Simulation summary

InGaZnO₄ (amorphous, quench rate = 270 K/ps), In atom (neighbours O at 2.09, 2.16, 2.21, 2.24 and 2.25 Å; H at 1.97 Å; nearest metal In at 3.19 Å; 1.97 Å from the defect) at an O vacancy with one H 3.7 Å away (charge 0; as H on metal; the missing O was bonded to 2 In and 1 Ga; the metals nearest to the vacant site are In at 2.0 Å, Zn at 2.2 Å, Zn at 2.6 Å, Zn at 2.7 Å and Ga at 2.9 Å) by DFT (r2SCAN) (remark: a learned potential made the glass; it may ionize in a larger cell) → s contribution to the local spin moment in the PAW sphere 0.001 electrons, p-electron spin moment of the atom within its PAW sphere 0.003 electrons, d-orbital spin population in the atom's PAW sphere 0.002 electrons
short-circuited TiN(111)/Pca2_1-ZrO₂(001)/TiN(111) heterostructure with each electrode terminated by its Ti plane, 8 cation planes thick, rock-salt TiN strained to fit the film, abrupt single-domain model, polarization counted from cubic fluorite, with 1/2 H added for each outermost cation at its top interface, polarized toward the top interface, planes counted from the interface that the polarization points away from by r2SCAN+rVV10 (remark: not checked against measurements) → Bader charge averaged over the cations in cation plane 7 2.55 e, Bader charge averaged over the cations in cation plane 8 2.13 e